1. monoclinic Ga2BP3 (space group Pm, monoclinic): PBE cell length a 6.406 Å, b 3.641 Å, unit cell dimension c 8.995 Å, density 3.850 g/cm³, nearest-neighbor distance averaged over all atoms 2.158 Å, cell angle beta (conventional cell) 91.13 deg
2. A15 Mo3Al (space group Pm-3n), Mn substituting for Al, 1 in 8: PBE N(E) within ~0.4 eV of E_F 0.528 states/eV per atom, near-E_F spin polarization 7.68 %, net magnetic moment of the simulation cell (spin only) 3.301 Bohr magnetons, highest spin magnetic moment among all atomic sites 2.800 Bohr magnetons
3. MoSe2 (molybdenum selenide), iron replacing molybdenum in a sheet, 25% Fe-doped: PW91 valence band maximum below the vacuum level 4.83 eV
4. TaMo (space group Pm-3m), (110) surface, 4.5 Å film: PBE (remark: doubtful: it includes the strain energy of another functional's geometry) surface formation energy 2.73 J m-2
5. cubic ordered Hf0.75Ti0.25O2 (space group P-43m, cubic): HSE06 calculated E_gap 5.09 eV
6. Tl2ClI (space group Amm2), sheet, 1 layer: rev-vdW-DF2 cleavage energy E_cl 0.28 J m-2
7. orthorhombic WIrO4 (tungsten iridium oxide) (space group Cmmm, orthorhombic), neutral oxygen vacancy defect (next to 2 Ir and 1 W), 24-atom supercell: TPSS N(E) within ~0.4 eV of E_F 0.328 states/eV per atom
8. Ni4SiGeO8 (space group F-43m): PBEsol (remark: doubtful) heat of formation -1.33 eV/atom
9. 2H-CoBaO3 (space group P63/mmc, hexagonal): LDA+U magnetization M 0.20 μB/atom
10. rhombohedral Ga2NAs (space group R3m, rhombohedral), (11-20) facet, film 7.2 angstroms in thickness: PBEsol surface formation energy 0.22 J m-2
11. CoNiGe2 (space group Pmn21): LDA (remark: doubtful: it includes the strain energy of another functional's geometry) heat of formation -0.25 eV/atom
12. alpha-Fe, (111) facet, film 6.4 angstroms in thickness: RPBE magnetization M 2.39 μB/atom
13. trigonal ordered ZnS0.5Se0.5 (space group P3m1, trigonal), neutral sulfur-on-zinc antisite (site 5 of 6), 36-atom supercell: PBEsol average outward breathing displacement of the defect's nearest neighbours 0.100 Å, maximum host-atom displacement 0.173 Å
14. monoclinic NbOI2 (space group C2, monoclinic), freestanding sheet, 1 monolayer: r2SCAN+rVV10 cleavage energy E_cl 0.26 J m-2
15. Ga3AlP3As (space group R3m), neutral Ga vacancy (site 3 of 3), 32-atom cell: revPBE (remark: doubtful) net magnetic moment of the simulation cell (spin only) 1.009 Bohr magnetons
16. rhombohedral Hf4NbN5 (hafnium niobium nitride) (space group R-3m, rhombohedral): PET-OMAD-S (machine-learned potential) elastic tensor component C44 204.7 GPa, Hill-averaged Poisson ratio 0.246